Simulation summary

crystal, space group, case, functional, remark, result
Nb2Cr4Mo3, P-3m1, -, SevenNet-0 (machine-learned potential), -, polycrystalline shear modulus in the Voigt-Reuss-Hill approximation 18.30 GPa; VRH Young's modulus 53.50 GPa; elastic stiffness constant C11 256.6 GPa; elastic stiffness constant C12 220.1 GPa; elastic stiffness constant C13 222.4 GPa; elastic stiffness constant C33 245.9 GPa
Br6 Cs2 Ga1 Na1, "Fm-3m, No. 225", constrained to the Cs2NaInBr6 lattice, GGA-PBEsol, -, polycrystalline shear modulus in the Voigt-Reuss-Hill approximation 7.83 GPa; VRH Young's modulus 19.58 GPa; elastic stiffness constant C11 25.42 GPa; elastic stiffness constant C12 6.88 GPa; elastic stiffness constant C44 6.99 GPa
Au1 K2 Rb3 Sb2, "R-3m, No. 166", -, r2SCAN+SOC, -, average electron effective mass 0.22 m0
Mg2 O6 Ti1 Zr1, "R3, No. 146", "+2.4% biaxial strain parallel to (11-20), zero out-of-plane strain", r2SCAN meta-GGA, doubtful, average electron effective mass 4.17 m0
Al2 Fe1 Ir2 Mn1 Nb2, "P-4m2, No. 115", under biaxial strain of -0.75% in the (001) plane, GGA-PBEsol, -, unit-cell parameter a 4.248 Å; c lattice constant 6.119 Å; volumetric mass density 11.06 g/cm3; average nearest-neighbour interatomic distance 2.615 Å; shortest center-to-vertex distance in the Fe coordination polyhedron 2.613 Å; maximum distance from Fe to its first-shell neighbors 2.618 Å
Co2PdPtNi5, P1, -, EAM (force field), -, volume per atom 11.7 Å³ per atom
Mo1 S4 Sr1, "I4_1/amd, No. 141", under biaxial strain of +1.5% in the (001) plane, GGA-PBEsol, -, volume per atom 28.7 Å³ per atom
6R-tantalum diselenide, -, at a pressure of 3 GPa, HSE06+D3(BJ), -, density of states within about 0.2 eV of the Fermi energy 0.413 states/eV per atom
P2 Sc1 Ti1, "R-3m, No. 166", -, RPA@r2SCAN, doubtful: it includes the strain energy of another functional's geometry, formation enthalpy -1.36 eV per atom
monoclinic benzene (C6H6), P21/c, "+3% biaxial strain in the (001) plane, other dimensions held", rVV10, doubtful, hole effective mass (harmonic mean over directions) 2.751 m0
Mg4 S3 Sn2 Te3, "P3m1, No. 156", -, GGA-PBEsol, -, calculated E_gap 0.00 eV
Fe2 Mn1 Sn1, "P4/mmm, No. 123", -, TASK, -, calculated E_gap 0.00 eV
MoGe2, P6222, -0.75% biaxial strain in the (0001) plane, r2SCAN0, -, "calculated E_g^dir 1.608 eV; elastic strain energy 1.950 meV per atom; average in-plane normal stress (+ tensile, − compressive) -2.898 GPa"
Cr1 Lu1 Rh6, "P4/mmm, No. 123", -, r2SCAN meta-GGA, -, volume per atom 14.4 Å³ per atom
tetradymite-type Sb2SeTe2, R-3m, "-3% biaxial strain in the (11-20) plane, other dimensions held", rev-vdW-DF2, -, "elastic strain energy 16.79 meV per atom; average in-plane normal stress (+ tensile, − compressive) -3.196 GPa"
Ga1 Re5, "Cmmm, No. 65", -, r2SCAN meta-GGA, -, formation enthalpy 0.16 eV per atom